Simulation summary

compound  space group  system  method  remark  result
Cl diffusion along the Σ3(112)[1$\bar{1}$0] symmetric tilt GB in fcc Cu  -  -  DFT (PBEsol)  the same calculation in r2SCAN missed its lab check; may depend on the cell's width  activation energy including any defect formation (along [1-10]) 1.03 eV; activation energy in the easiest direction minus the bulk's -0.57 eV; activation energy in the easiest direction minus the bulk's, plus the segregation energy -1.07 eV
H_i in a-InGaZnO$_4$  -  averaged across 7 hydroxyl sites whose O is coordinated to 2 In and 1 Ga  hybrid DFT (HSE06)  a learned potential made the glass; not checked against measurements  lowest single-hop barrier (charge +1, the proton moves to another O) 0.61 eV
near-interface Si dangling bond with three O neighbours in SiO$_2$/Si(001) (model 2)  -  2.6 Å into the amorphous SiO2 from interface 1, total charge 0, reaction: Si• + H2S → Si-SH + H  RPBE  one path at one site in one model; the bonds that change differ from those named; the released atom ends up bonded, not free; not checked against measurements  energy of the transition state relative to the neutral dangling bond alone and H2S in the gas 1.84 eV; energy of the final state relative to the neutral dangling bond alone and H2S in the gas 0.65 eV
V_Si near the interface of SiO$_2$ on a strain-relaxed Si$_{0.75}$Ge$_{0.25}$(001) substrate  -  distance into Si$_{0.75}$Ge$_{0.25}$ from interface 1: 7.9 Å, first coordination shell of 1 Ge and 3 Si  HISS  one site in one model; the defect moves or rebonds away from this site; the same calculation in HSE06 missed its lab check  transition level above valence band of Si0.75Ge0.25 (0/-1) 0.58 eV; transition level above valence band of Si0.75Ge0.25 (-1/-2) 1.05 eV
CH$_3$OH(a) → CH$_3$(a) + OH(a) on the rhodium (100) surface  -  -  rev-vdW-DF2  not checked against measurements  reaction energy (each species adsorbed separately) -0.56 eV
breaking of the Ge-O bond in a cluster model of SiGe, GeH(SiH$_3$)$_2$-OH, by aqueous H$_2$O$_2$ along a pathway that preserves the latter's O-O bond  -  reactants plus 3 explicit H2O, etchant conc. 1 M, direct non-adduct route  r²SCAN-D4/SMD//B3LYP-D4  this method missed its lab check; the change with temperature is unreliable  log10 of the Eyring rate per bond in s⁻¹ (80 °C, 1 mol/L of etchant) 1.3
beta-Ga2O3  C2/m  Li on Ga's site next to Sn on Ga's site, charge 0, spin 1/2, on the Ga site with 6 O at a mean 2.00 Å and the Ga site with 6 O at a mean 2.00 Å, about C1 symmetry, nucleus: O with 2 Ga at 1.90 to 2.05 Å and 1 Li at 2.15 Å, with the most spin  r²SCAN on HSE06 geometries  in a test radical the isotropic part was over 25% off the all-electron value  isotropic ¹⁷O hyperfine coupling a -95.2 MHz; axial ¹⁷O hyperfine coupling b (A∥ = a + 2b) -118 MHz
(111) face of bare gold  -  ordered monolayer of the sulfonic acid C4H10O3S (R-SO3H → RSO3* + ½ H2, R = butyl), packing density 3.43 molecules/nm², 1 per supercell  rev-vdW-DF2  this kind of calculation missed its lab check; such changes were mostly too negative; without the herringbone reconstruction  change in work function on coating 0.75 eV
clean (110) surface of molybdenum  -  band of the symmetric Mo-C stretch of CH3 bonded to three Mo (mixed with the rock of CH3 bonded to three Mo; one mode per cell) at the reacting site after the step GaMe3 → GaMe2* + Me*, 1.1 nm² surface cell  DFT (PBEsol)  not checked against measurements; the product may have lower forms  infrared intensity (per cell, field normal to the surface) 0.0 km/mol
reaction Ru(chd)(CO)3* → Ru(chd)(CO)2* + CO* on Ru(10-15) precovered with 5.9 O per nm²  -  1.69 nm² cell, chd: 1,3-cyclohexadiene  r²SCAN+rVV10//rev-vdW-DF2  the same calculation in rev-vdW-DF2 missed its lab check on clean surfaces' barriers; a ligand is bound by another atom than usual; the layer rearranges into a higher form than its reference, and a lower one may exist; an adsorbed state may be short-lived; the search may have missed a lower arrangement of the layer  activation barrier from the adsorbed reactant 0.09 eV
C-type yttrium(III) oxide  -  Ge$_\text{Y}$-H$_\text{i}$ complex, charge +2, C1 symmetry, local vibrational mode: the highest of 3 found about its light atoms, mainly a stretch of O-H  PBEsol at r²SCAN's lattice  rough, as the stretch pulls hard on its neighbours  harmonic wavenumber 3033 cm-1
gaseous SeCl(SMe)  -  name: chloro(methanethiolato)selenium  G0W0@ωB97X-D3(BJ)//ωB97X-D3(BJ)  -  binding energy of occupied level 1 (counted from the highest, with levels of like energy grouped) 9.1 eV; binding energy of occupied level 2 (counted from the highest, with levels of like energy grouped) 9.9 eV; binding energy of occupied level 3 (counted from the highest, with levels of like energy grouped) 11.1 eV; binding energy of occupied level 4 (counted from the highest, with levels of like energy grouped) 12.2 eV; binding energy of occupied level 5 (counted from the highest, with levels of like energy grouped) 12.7 eV; binding energy of occupied level 6 (counted from the highest, with levels of like energy grouped) 13.3 eV
4H-SiC  P63mc  Be on Si's site next to vanadium (V, which isn't a vacancy) on Si's site, 4H polytype, charge 0, spin 1/2, on the hexagonal site of Si and the quasi-cubic site of Si, about C1 symmetry, nucleus: Si with 4 C at 1.86 to 1.90 Å, 1.86 Å from the atom with the most spin, the 2nd highest in isotropic coupling's size of 3 such  r²SCAN on HSE06 geometries  -  net spin on the atom (in its Voronoi cell) 0.003 electrons
amorphous In-Ga-Zn oxide (In:Ga:Zn = 3:2:1)  -  O atom (bonded to 2 In and 1 Ga; 3.50 Å from the defect) at an O vacancy (charge +2; the missing O was bonded to 1 In and 2 Ga; nearest metals In at 2.3 Å, Ga at 2.3 Å, Ga at 2.4 Å, In at 2.9 Å and In at 3.4 Å)  DFT (r2SCAN)  not checked against measurements; a learned potential made the glass; includes a lasting rearrangement of the glass; without the cell's charged background, about 0.2 eV higher per unit of positive charge; with the core hole its sign may differ  initial-state O 1s binding-energy shift (relative to its element's mean in the defect-free film) 0.18 eV; initial-state O 1s binding-energy shift (relative to the same atom without the defect) -0.17 eV
amorphous In-Zn oxide (In:Zn = 1:3)  -  Zn atom (with a share of the trapped electrons; neighbours O at 1.98, 2.06 and 2.15 Å; nearest metal Zn at 2.44 Å; 1.75 Å from the defect) at an O vacancy with one H 3.7 Å away (charge -1; as H on metal; the missing O was bonded to 4 Zn; the metals nearest to the vacant site are Zn at 1.3 Å, Zn at 1.7 Å, Zn at 1.7 Å, Zn at 2.8 Å and In at 3.3 Å)  DFT (r2SCAN)  such values missed their lab check; a learned potential made the glass; it may ionize in a larger cell; metals trap two of the electrons, and in HSE06 such forms are almost never as stable as charge +1; includes a lasting rearrangement of the glass  quadrupole coupling C_Q of ⁶⁷Zn -21.5 MHz; field-gradient asymmetry η 0.40
HfO$_2$ (polar orthorhombic Pca2₁) doped with La on 6.25% of the cation sublattice and charge-balanced by vacancies on 1.56% of O sites  -  (111) epitaxial film, biaxial strain of +2%, alloy modelled by one Hf$_{30}$La$_2$O$_{63}$ SQS, spatially uniform switching by oxygen transit through the metal planes, via Pbcm  DFT (PBEsol)  the same calculation in r2SCAN+rVV10 missed its lab check; real films switch at far lower fields  intrinsic coercive field from the path's steepest slope (forward) 19.2 MV/cm; intrinsic coercive field from the path's steepest slope (backward) 18.0 MV/cm